DFT results

GFN1-xTB (tight binding) run on B4N3P (R-3m), shear strain of +1.5% between the [1-100] and [11-20] directions finished: energy relative to the unstrained structure = 1.252 meV per atom, τ = 2.460 GPa
PBEsol run on 3C-SiC, uniaxially strained by +2% along [001], zero transverse strain finished: energy relative to the unstrained structure = 5.000 meV per atom, uniaxial tensile stress (negative in compression) = 7.561 GPa